Calculated properties

## monoclinic YKRb2F6 (No. 14)
an estimate of Ce³⁺'s light (r2SCAN+U ΔSCF and a learned potential's force constants) results
estimated Stokes shift of Ce³⁺: 0.42 eV
estimated width of each of Ce³⁺'s two emission bands at 300 K: 256 meV

## triclinic SnZr15O32 (No. 1)
r2SCAN results
density: 5.86 g/cm³
energy above competing phases: 11 meV/atom
cohesive energy: 7.35 eV/atom

## triclinic Ti3MgLa4O12 (No. 2)
HSE06 results
volume: 12.3 Å³ per atom

## Sc4GaTe3 (P2/c), (011) surface
r2SCAN results
surface energy: 0.71 J/m²